First-principles data

formula  space group  system  functional  density of states within about 0.4 eV of the Fermi level [states/eV per atom]
Ga2AsSb  P3m1  S substituting for As, 11.1% S  r²SCAN+D3(BJ)  0.148